DFT results

* Sc₁₃Cu₁₁B₂O₂₆ (No. 1), distant dopant pair: r2SCAN+rVV10 (remark: doubtful: the cells may differ in a second way, such as a distortion that only some of them made, so their differences needn't come from the stated change) pair interaction energy (negative = attractive) -3.758 eV
* Ti₃CoSi₂ (No. 58): hybrid DFT (HSE06) calculated Eg 0.0 eV
* Hf₃Ti₂Se₈Te₂, S incorporated on the Se sublattice (SSe) (site 1 of 8) in a sheet, sublattice concentration 1/16: optPBE-vdW (remark: doubtful: it includes the strain energy of another functional's geometry) energy of substitution -0.5 eV
* FeRh₅Ga₄ (110) (No. 123), 8.4 Å thick: AM05 E_vac − EF 4.7 eV